Simulation summary

| compound | system | method | remark | result |
|---|---|---|---|---|
| unsaturated bond on a Si atom bonded to three O atoms, close to the interface of SiO2 on Si(001) | 3.1 Å into the amorphous SiO2 from interface 1, total charge 0, reaction: Si• + HCl → Si-Cl + H | LC-ωPBE | one path at one site in one model; not checked against measurements | energy of the initial state relative to the neutral dangling bond alone and HCl in the gas -0.03 eV; energy of the transition state relative to the neutral dangling bond alone and HCl in the gas 0.69 eV; energy of the final state relative to the neutral dangling bond alone and HCl in the gas -0.40 eV; reaction energy from separated reactants to separated products -0.47 eV |
| a Ge dangling bond (backed by two Ge and one Si) near the interface of SiO2 on relaxed Si0.25Ge0.75(001) | 0.5 Å into the Si0.25Ge0.75 from interface 2, total charge 0, reaction: Ge• + HCl → Ge-Cl + H | LC-ωPBE | one path at one site in one model; not checked against measurements | energy of the initial state relative to the neutral dangling bond alone and HCl in the gas 0.10 eV; energy of the final state relative to the neutral dangling bond alone and HCl in the gas 1.22 eV; reaction energy from separated reactants to separated products 1.13 eV |